Computed values

1. amorphous mixed oxide of indium, gallium and zinc in the atomic proportions 1:4:1, hydroxyl's O at an O vacancy holding two H (charge +2): r2SCAN ΔSCF (remark: a learned potential made the glass; some sites aren't minima in HSE06; some sites include a lasting rearrangement of the glass) 1σ spread of the O 1s core-level binding-energy shift over 9 sites 0.35 eV